A native Al interstitial (Al_{i}) in PdAl (space group P2_13) (lowest-energy non-dumbbell interstitial found, in an open site) was studied in r2SCAN + dilute-defect thermodynamics with r2SCAN vibrations (remark: not checked against measurements), where its log10 of the equilibrium defect site fraction (per lattice site) at 400 °C, on-stoichiometry equals -25.0, its log₁₀ of the thermal-equilibrium defect concentration per lattice site at 400 °C for an 0.2 at.% Al excess equals -20.9 and its log₁₀ of the thermal-equilibrium defect concentration per lattice site at 400 °C for an 0.2 at.% Pd excess equals -29.1.